gallium zinc oxide (amorphous, 1 Ga per 2 Zn), O atom (bonded to 1 Ga and 3 Zn at 1.94 to 2.11 Å), quenched sample no. 2, free of defects
functional: DFT (r2SCAN)
remark: such values missed their lab check; a learned potential made the glass
quadrupole coupling C_Q of ¹⁷O: 2.76 MHz
field-gradient asymmetry η: 0.64

InGaZnO$_{4}$ with an amorphous structure, O atom (bonded to 2 In and 1 Ga at 1.97 to 2.08 Å), quenched sample no. 2, free of defects
functional: HSE06 on r2SCAN geometries
remark: such values missed their lab check; a learned potential made the glass
quadrupole coupling C_Q of ¹⁷O: 3.65 MHz

In-Ga-Zn oxide (amorphous, 1:1:4 metal atomic ratio), O atom (bonded to 3 Zn; 3.36 Å from the defect) at an O vacancy (charge 0; the missing O was bonded to 1 In and 3 Zn; nearest metals Zn at 1.5 Å, Zn at 1.7 Å, In at 1.9 Å, Zn at 2.5 Å and Zn at 3.6 Å)
functional: DFT (r2SCAN)
remark: such values missed their lab check; a learned potential made the glass
quadrupole coupling C_Q of ¹⁷O: 3.84 MHz
field-gradient asymmetry η: 0.38

In-Ga-Zn oxide (amorphous, 2:1:1 metal atomic ratio), O atom (bonded to 1 In, 1 Ga and 1 Zn; 2.76 Å from the defect) at an O vacancy (charge 0; the missing O was bonded to 1 In and 2 Ga; nearest metals In at 1.5 Å, Ga at 1.7 Å, Ga at 2.8 Å, Zn at 3.2 Å and Zn at 3.3 Å)
functional: DFT (r2SCAN)
remark: such values missed their lab check; a learned potential made the glass
quadrupole coupling C_Q of ¹⁷O: 5.33 MHz
field-gradient asymmetry η: 0.35

In-Ga-Zn oxide (amorphous, 5:1:3 metal atomic ratio), O atom (bonded to 2 In and 2 Zn; 3.32 Å from the defect) at an O vacancy (charge +2; the missing O was bonded to 2 In and 1 Zn; nearest metals Zn at 2.0 Å, In at 2.4 Å, In at 2.5 Å, In at 3.4 Å and In at 3.5 Å)
functional: HSE06 on r2SCAN geometries
remark: such values missed their lab check; a learned potential made the glass
quadrupole coupling C_Q of ¹⁷O: -2.49 MHz

In-Ga-Zn oxide (amorphous, 5:1:6 metal atomic ratio), O atom (bonded to 1 In, 1 Ga and 2 Zn; 2.79 Å from the defect) at an O vacancy holding one H (charge -1; as H on metal; the missing O was bonded to 1 In and 3 Zn; nearest metals Zn at 1.6 Å, Zn at 1.8 Å, In at 2.0 Å, Zn at 2.2 Å and Zn at 3.1 Å)
functional: LAK on r2SCAN geometries
remark: such values missed their lab check; a learned potential made the glass; it may ionize in a larger cell; metals trap two of the electrons, and in HSE06 such forms are almost never as stable as charge +1
quadrupole coupling C_Q of ¹⁷O: 2.15 MHz

indium zinc oxide (amorphous, 1 In per 3 Zn), O atom (bonded to 1 In and 3 Zn; 3.78 Å from the defect) at interstitial H (charge -1; as a hydroxyl; nearest metals Zn at 2.0 Å, Zn at 2.2 Å, Zn at 2.6 Å, In at 2.6 Å and Zn at 2.7 Å)
functional: LAK on r2SCAN geometries
remark: such values missed their lab check; a learned potential made the glass; it may ionize in a larger cell; metals trap two of the electrons, and in HSE06 such forms are almost never as stable as charge +1
quadrupole coupling C_Q of ¹⁷O: 2.40 MHz

amorphous In-Zn oxide (In:Zn = 2:1), O atom (of a hydroxyl; neighbours In at 2.18 Å (which has 5 O), In at 2.30 Å (6 O), In at 2.63 Å (6 O); H at 0.978 Å; 0.98 Å from the defect) at interstitial H (charge +1; as a hydroxyl; nearest metals Zn at 2.7 Å, In at 2.7 Å, In at 2.9 Å, Zn at 3.0 Å and In at 3.2 Å)
functional: HSE06 on r2SCAN geometries
remark: such values missed their lab check; a learned potential made the glass
quadrupole coupling C_Q of ¹⁷O: -5.57 MHz
field-gradient asymmetry η: 0.08

In-Ga-Zn oxide (amorphous, 10:1:1 metal atomic ratio), O atom (bonded to 2 In and 1 Ga; 3.51 Å from the defect) at an O vacancy (charge +2; the missing O was bonded to 4 In; nearest metals In at 2.1 Å, In at 2.3 Å, In at 2.7 Å, In at 2.9 Å and In at 3.2 Å)
functional: LAK on r2SCAN geometries
remark: such values missed their lab check; a learned potential made the glass
quadrupole coupling C_Q of ¹⁷O: 2.87 MHz

amorphous In-Ga oxide (In:Ga = 2:1), O atom (bonded to 1 In and 3 Ga at 1.83 to 2.42 Å), defect-free, quenched sample 1
functional: HSE06 on r2SCAN geometries
remark: such values missed their lab check; a learned potential made the glass
quadrupole coupling C_Q of ¹⁷O: -3.47 MHz

In-Ga-Zn oxide (amorphous, 1:2:1 metal atomic ratio), O atom (bonded to 3 In and 1 Zn at 2.05 to 2.26 Å), quenched sample no. 3, free of defects
functional: DFT (r2SCAN)
remark: such values missed their lab check; a learned potential made the glass
quadrupole coupling C_Q of ¹⁷O: -2.71 MHz
field-gradient asymmetry η: 0.48

In-Ga-Zn oxide (amorphous, 2:1:2 metal atomic ratio), O atom (neighbours Ga at 1.97 Å (which has 3 O), Zn at 2.01 Å (4 O), In at 2.15 Å (4 O), In at 2.32 Å (6 O); 2.5 Å from the defect) at an O vacancy (charge 0; the missing O was bonded to 1 In, 1 Ga and 1 Zn; nearest metals Ga at 1.5 Å, Zn at 1.6 Å, In at 2.2 Å, Zn at 3.3 Å and Zn at 3.4 Å)
functional: HSE06 on r2SCAN geometries
remark: such values missed their lab check; a learned potential made the glass
quadrupole coupling C_Q of ¹⁷O: 1.83 MHz
field-gradient asymmetry η: 0.38

In-Ga-Zn oxide (amorphous, 4:1:1 metal atomic ratio), O atom (neighbours In at 2.05 Å (which has 5 O), In at 2.07 Å (5 O), In at 2.14 Å (4 O); 2.44 Å from the defect) at an O vacancy (charge 0; the missing O was bonded to 4 In; nearest metals In at 1.6 Å, In at 2.0 Å, In at 2.2 Å, In at 2.6 Å and Ga at 3.7 Å)
functional: LAK on r2SCAN geometries
remark: such values missed their lab check; a learned potential made the glass; it may ionize in a larger cell
quadrupole coupling C_Q of ¹⁷O: 4.58 MHz
field-gradient asymmetry η: 0.39

In-Ga-Zn oxide (amorphous, 1:3:6 metal atomic ratio), O atom (bonded to 2 Ga and 1 Zn; 2.88 Å from the defect) at an O vacancy (charge +2; the missing O was bonded to 1 Ga and 3 Zn; nearest metals Zn at 2.2 Å, Ga at 2.5 Å, Zn at 2.6 Å, Zn at 2.7 Å and Zn at 3.4 Å)
functional: LAK on r2SCAN geometries
remark: such values missed their lab check; a learned potential made the glass
quadrupole coupling C_Q of ¹⁷O: 5.19 MHz

gallium zinc oxide (amorphous, 5 Ga per 1 Zn), O atom (bonded to 3 Ga at 1.85 to 1.93 Å), quenched sample no. 1, free of defects
functional: DFT (r2SCAN)
remark: such values missed their lab check; a learned potential made the glass
quadrupole coupling C_Q of ¹⁷O: 5.52 MHz
field-gradient asymmetry η: 0.45

amorphous In-Ga-Zn oxide (In:Ga:Zn = 2:3:1), O atom (bonded to 2 In, 1 Ga and 1 Zn; 2.80 Å from the defect) at an O vacancy holding one H (charge -1; as H on metal; the missing O was bonded to 1 In and 2 Ga; nearest metals Ga at 1.8 Å, Ga at 1.8 Å, In at 2.1 Å, Ga at 3.6 Å and Ga at 3.6 Å)
functional: HSE06 on r2SCAN geometries
remark: such values missed their lab check; a learned potential made the glass; it may ionize in a larger cell; metals trap two of the electrons, and in HSE06 such forms are almost never as stable as charge +1
quadrupole coupling C_Q of ¹⁷O: 3.16 MHz

amorphous In-Ga-Zn oxide (In:Ga:Zn = 2:2:1), O atom (bonded to 1 In and 2 Zn at 1.89 to 2.12 Å), defect-free, quenched sample 2
functional: HSE06 on r2SCAN geometries
remark: such values missed their lab check; a learned potential made the glass
quadrupole coupling C_Q of ¹⁷O: 4.86 MHz

In-Ga-Zn oxide (amorphous, 3:1:2 metal atomic ratio), O atom (bonded to 2 In and 2 Ga at 1.87 to 2.42 Å), quenched sample no. 7, free of defects
functional: DFT (r2SCAN)
remark: such values missed their lab check; a learned potential made the glass; the sign means little, as η is near 1
quadrupole coupling C_Q of ¹⁷O: 2.30 MHz
field-gradient asymmetry η: 0.97

amorphous In-Ga-Zn oxide (In:Ga:Zn = 1:1:2), O atom (bonded to 2 In and 2 Zn; 3.97 Å from the defect) at an O vacancy (charge 0; the missing O was bonded to 2 Ga and 1 Zn; nearest metals Ga at 1.4 Å, Ga at 1.4 Å, Zn at 2.1 Å, In at 3.1 Å and Zn at 3.2 Å)
functional: HSE06 on r2SCAN geometries
remark: such values missed their lab check; a learned potential made the glass
quadrupole coupling C_Q of ¹⁷O: -2.03 MHz

In-Ga-Zn oxide (amorphous, 3:1:1 metal atomic ratio), O atom (bonded to 2 In and 2 Zn; 3.10 Å from the defect) at an O vacancy (charge 0; the missing O was bonded to 3 In; nearest metals In at 1.7 Å, In at 1.8 Å, In at 2.2 Å, In at 3.2 Å and Ga at 3.6 Å)
functional: HSE06 on r2SCAN geometries
remark: such values missed their lab check; a learned potential made the glass; the sign means little, as η is near 1
quadrupole coupling C_Q of ¹⁷O: -3.27 MHz

amorphous In-Zn oxide (In:Zn = 1:1), O atom (bonded to 1 In and 3 Zn at 1.95 to 2.28 Å), defect-free, quenched sample 4
functional: r2SCAN with semicore states
remark: such values missed their lab check; a learned potential made the glass
quadrupole coupling C_Q of ¹⁷O: -2.24 MHz

In$_{2}$O$_{3}$ with an amorphous structure, O atom (bonded to 3 In; to 4 In without the defect; 2.78 Å from the defect) at an O vacancy holding two H (charge +2; as one H on metal and a hydroxyl; the missing O was bonded to 4 In; nearest metals In at 1.9 Å, In at 2.2 Å, In at 2.3 Å, In at 2.5 Å and In at 3.7 Å)
functional: HSE06 on r2SCAN geometries
remark: such values missed their lab check; a learned potential made the glass; the sign means little, as η is near 1
quadrupole coupling C_Q of ¹⁷O: -3.98 MHz

amorphous In-Ga oxide (In:Ga = 3:1), O atom (bonded to 2 In and 1 Ga; 2.58 Å from the defect) at an O vacancy (charge +2; the missing O was bonded to 4 In and 1 Ga; nearest metals Ga at 2.2 Å, In at 2.2 Å, In at 2.4 Å, In at 2.5 Å and In at 2.6 Å)
functional: DFT (r2SCAN)
remark: such values missed their lab check; a learned potential made the glass; includes a lasting rearrangement of the glass
quadrupole coupling C_Q of ¹⁷O: 4.71 MHz
field-gradient asymmetry η: 0.33

indium zinc oxide (amorphous, 5 In per 1 Zn), O atom (bonded to 4 In; 3.20 Å from the defect) at interstitial H (charge +1; as a hydroxyl; nearest metals In at 2.5 Å, In at 2.7 Å, In at 2.8 Å, In at 2.8 Å and In at 2.9 Å)
functional: LAK on r2SCAN geometries
remark: such values missed their lab check; a learned potential made the glass
quadrupole coupling C_Q of ¹⁷O: -1.24 MHz

gallium zinc oxide (amorphous, 1 Ga per 5 Zn), O atom (bonded to 1 Ga and 3 Zn; 3.07 Å from the defect) at interstitial H (charge -1; as H on metal; nearest metals Zn at 1.6 Å, Zn at 1.8 Å, Zn at 2.6 Å, Ga at 2.9 Å and Zn at 3.2 Å)
functional: HSE06 on r2SCAN geometries
remark: such values missed their lab check; a learned potential made the glass; usually not the lowest form at this charge
quadrupole coupling C_Q of ¹⁷O: -3.13 MHz

In-Ga-Zn oxide (amorphous, 3:2:1 metal atomic ratio), O atom (bonded to 3 In and 1 Ga; 3.86 Å from the defect) at interstitial H (charge -1; as H on metal; nearest metals Ga at 1.8 Å, In at 2.0 Å, Zn at 2.4 Å, In at 2.5 Å and Ga at 2.8 Å)
functional: HSE06 on r2SCAN geometries
remark: such values missed their lab check; a learned potential made the glass; usually not the lowest form at this charge; includes a lasting rearrangement of the glass
quadrupole coupling C_Q of ¹⁷O: 2.00 MHz